When the surface reaction O2(ad) → 2 O(ad) on Rh(111) with coadsorbed CO (9.9 nm⁻²) (1.01 nm² cell) is calculated with r2SCAN+rVV10//rev-vdW-DF2 (remark: not checked against measurements; the slab's lower magnetic state isn't used), the energy of reaction with all species adsorbed separately is -2.44 eV.
When the reaction O-H* + O-Ti(NEt2)3* → (O)2Ti(NEt2)2* + HNEt2 (later ligand exchange; following O-H* + Ti(NEt2)4 → O-Ti(NEt2)3* + HNEt2; the grafted Ti is bonded to one O of the surface) on hydroxylated (001) surface of anatase TiO2, bearing 4.7 terminal OH groups per square nanometre (1.28 nm² cell) is calculated with HSE06-D3(BJ)//r2SCAN+rVV10 (remark: not checked against measurements; may be largely strain), the reaction energy with products at infinite separation is -0.02 eV, the reaction energy to the adsorbed products, before desorption is -0.16 eV and the desorption energy of the gaseous product is 0.14 eV.
When the etch step (*C)3CH + OH(g) → (*C)3C• + H2O(g) (OH• taking H) on H-terminated diamond(111) with one H per top C atom (0.88 nm² cell) is calculated with rev-vdW-DF2//r2SCAN+rVV10 (remark: not checked against measurements), the reaction energy from the separated reactants to the separated products is -0.97 eV, the ΔE from separated reactants to adsorbed products, prior to desorption is -1.29 eV and the product desorption energy is 0.32 eV.
When the etch step (*Si)2SiF2 + Cl(g) → (*Si)SiClF2 + *Si• (Cl• breaking the Si-Si back bond; once the site has reacted with 1 F2) on Si(111):F with one F per top Si (1.15 nm² cell) is calculated with RPBE//r2SCAN+rVV10 (remark: not checked against measurements; an adsorbed atom starts beneath the surface; its electronic state is in doubt; without the halogen atom's spin-orbit coupling), the reaction energy with the separated reactants as the zero of energy is -1.96 eV.
We ran RPBE//rev-vdW-DF2 on the step in which adsorbed Mo(CH2CHCHCH2)3 and adsorbed O react to give adsorbed Mo(CH2CHCHCH2)2(CH2CHCCH2) and adsorbed OH on Mo(110) (remark: this method puts whole depositions too far uphill) and found that its energy of reaction with all species adsorbed separately is 1.07 eV.
We ran RPBE//rev-vdW-DF2 on the elementary step ZrI3* → ZrI2* + I* on D0₂₃-type ZrAl3(110) with Al termination (remark: this method puts whole depositions too far uphill) and found that its energy of reaction with all species adsorbed separately is -0.46 eV.
We ran r2SCAN+rVV10//rev-vdW-DF2 on the reaction Al(N(CH3)2)Cl2* → AlCl2* + N(CH3)2* on Al/Ru-terminated RuAl(110) (remark: this method puts whole depositions too far uphill; the slab's lower magnetic state isn't used) and found that its energy of reaction with all species adsorbed separately is 0.65 eV.
We ran rev-vdW-DF2 on the reaction HCOOH* → COOH* + H* on Ru(10-15) precovered with 2.2 tmm per nm² (1.35 nm² cell, tmm: trimethylenemethane) (remark: not checked against measurements; the layer rearranges into a lower form than its reference; an adsorbed state may be short-lived; the layer has a lower arrangement that the search missed; the search may have missed a lower arrangement of the layer) and found that its energy of reaction with all species adsorbed separately is -0.49 eV.
When the etch step (*Ge)(*GeH)GeCl2 + Cl(g) → (*GeH)GeCl3 + *Ge• (Cl• breaking the Ge-Ge back bond; once the site has reacted with 1 HCl) on Ge(110), with one H on each top Ge atom (1.36 nm² cell) is calculated with rev-vdW-DF2//r2SCAN+rVV10 (remark: not checked against measurements; without the halogen atom's spin-orbit coupling), the reaction energy with the separated reactants as the zero of energy is -2.72 eV.
When the reaction Hf(NH2)CpCl* → Hf(HCl)Cp(NH)* on Hf/N-terminated HfN(100) is calculated with r2SCAN+rVV10//rev-vdW-DF2 (remark: this method puts whole depositions too far uphill), the energy of reaction with all species adsorbed separately is 3.38 eV.
We ran PBE0-D3(BJ) on r2SCAN+rVV10 geometries on the reaction P=O + HCl → P(Cl)-OH of one molecule with one P=O bond in BPSG (Si28B6P4O75 model, Si:B:P = 14:3:2) (lowest found in a search over such bonds) (remark: the same calculation in r2SCAN+rVV10 missed its lab check on reaction energies; the glass is a bond-switching model) and found that its energy change on reaction, starting from the free gas and the gas-free glass (negative when favoured) is 0.29 eV.
We ran optB88-vdW//rev-vdW-DF2 on the elementary step SiHI2* → SiHI* + I* at the Co/Si-terminated (110) surface of CoSi2 (remark: not checked against measurements) and found that its energy of reaction with all species adsorbed separately is -0.16 eV.
We ran RPBE//rev-vdW-DF2 on the reaction SiH3CH3* → SiH2CH3* + H* on Si-terminated C54-TiSi2(111) precovered with 8.8 Si per nm² (1.36 nm² cell) (remark: not checked against measurements) and found that its energy of reaction with all species adsorbed separately is -0.54 eV.
When the reaction Si3H8* + F* → SiH3SiH2SiH2* + HF* on Si-terminated IrSi(011) (axes b < a < c) precovered with 5.1 F per nm² (1.57 nm² cell) is calculated with optB88-vdW//rev-vdW-DF2 (remark: not checked against measurements; an adsorbed state may be short-lived; it may split as it lands; the surface itself rearranges; the layer rearranges into a higher form than its reference, and a lower one may exist), the energy of reaction with all species adsorbed separately is -0.63 eV.
When the decomposition of SiHF* into SiH* and F* over Ni/Si-terminated NiSi(010) (lattice constants ordered b < a < c) is calculated with rev-vdW-DF2 (remark: not checked against measurements), the energy of reaction with all species adsorbed separately is -0.18 eV.
When the reaction Si-O + HCl → Si-Cl + H-O of one molecule with one Si-O bond in amorphous SiOₓ with x = 1.75 (modelled as Si40O70) (at one 1.63 Å bond picked as typical, with the attacked Si bonded to 4 O, and the leaving O to 2 Si at an angle of 137° to the bond) is calculated with PBE0-D3(BJ) on r2SCAN+rVV10 geometries (remark: the same calculation in r2SCAN+rVV10 missed its lab check on reaction energies; the glass is a bond-switching model), the energy change on reaction, starting from the free gas and the gas-free glass (negative when favoured) is 0.93 eV.
We ran optB88-vdW//rev-vdW-DF2 on the dissociation step *CH3N(CH)CH → *CH3NCH + *CH on the (111) facet of Pt (remark: not checked against measurements) and found that its energy of reaction with all species adsorbed separately is -0.43 eV.
We ran optB88-vdW//rev-vdW-DF2 on splitting of chemisorbed CH3CH into adsorbed CH3C and a hydrogen adatom on Al-terminated NiAl(100) (remark: not checked against measurements) and found that its energy of reaction with all species adsorbed separately is 0.04 eV.
When the reaction O2* → 2 O* on Ir(111) precovered with 1.9 hfac per nm² (1.61 nm² cell, hfac: hexafluoroacetylacetonate) is calculated with r2SCAN+rVV10//rev-vdW-DF2 (remark: not checked against measurements), the energy of reaction with all species adsorbed separately is -2.48 eV.
We ran RPBE//r2SCAN+rVV10 on the etch step *OH + *OH → *O + H2O(g) (H2O forming from OH and a neighbouring OH; once the site has reacted with 2 HCl) on clean monoclinic ZrO2(-111) surface (1.33 nm² cell) (remark: not checked against measurements; the initial surface may have a lower form) and found that its ΔE_rxn (to separated products) is 1.89 eV and its reaction energy to the adsorbed products, before desorption is 0.74 eV.
We ran RPBE//rev-vdW-DF2 on Ti5Si3(0001), Si/Ti-terminated: cyclo[CH(SiCl)CHCHCHCH]* → cyclo[CH(Si)CHCHCHCH]* + Cl* (remark: not checked against measurements; the program warned about an electronic state) and found that its energy of reaction with all species adsorbed separately is -1.14 eV.
When the reaction Ni(CH2CHCH2)(Cp)* + H* → Ni(Cp)* + CH3CHCH2* on Al-terminated Ni2Al3(10-11) is calculated with RPBE//rev-vdW-DF2 (remark: this method puts whole depositions too far uphill), the energy of reaction with all species adsorbed separately is -3.14 eV.
We ran r2SCAN+rVV10//rev-vdW-DF2 on the surface reaction of adsorbed SiH4 with adsorbed F, giving adsorbed SiH3 and HF, on Si-terminated tetragonal MoSi2(112) carrying 9.7 pre-adsorbed F per nm² (1.24 nm² cell) (remark: not checked against measurements; the surface itself rearranges; may include a further rebuilding of the surface) and found that its energy of reaction with all species adsorbed separately is 0.66 eV.
When Cl loss from SiBrCl2* to give SiBrCl* and Cl* on the Si-terminated (210) facet of HfSi (axis convention b < c < a) is calculated with r2SCAN+rVV10//rev-vdW-DF2 (remark: not checked against measurements), the energy of reaction with all species adsorbed separately is -0.32 eV.